Formula, Space group, System, Functional, Result
wurtzite AlN, No. 186, "complex of a B-on-Al substitution and a missing N atom (B_Al–v_N), charge +2, spin 1/2, about Cs symmetry, nucleus: N with 4 Al at 1.83 to 1.93 Å, 3.12 Å from the atom with the most spin, mean of 2 alike", PBEsol on HSE06 geometries, a_iso(¹⁴N) 4.51 MHz; ¹⁴N anisotropic hyperfine constant b (A∥ = a + 2b) 1.34 MHz; ¹⁴N nuclear quadrupole coupling constant 0.39 MHz; spin density integrated over the atom's Voronoi cell 0.027 electrons
hexagonal GaN, -, "complex of a Fe-on-Ga substitution and a Mg-on-Ga substitution (Fe_Ga–Mg_Ga), charge 0, spin 2, about Cs symmetry, nucleus: N with 1 Fe at 1.93 Å and 3 Ga at 1.96 to 1.98 Å, 1.93 Å from the atom with the most spin", HSE06, a_iso(¹⁴N) 6.24 MHz; ¹⁴N anisotropic hyperfine constant b (A∥ = a + 2b) 1.41 MHz; spin density integrated over the atom's Voronoi cell 0.143 electrons; s contribution to the site's PAW-sphere spin magnetisation 0.009 electrons; p contribution to the site's PAW-sphere spin magnetisation 0.085 electrons